DFT results

At the MACE-MPA-0 (machine-learned potential) level, RhAl₄ in I4/m shows a cell volume per atom of 15 Å3/atom.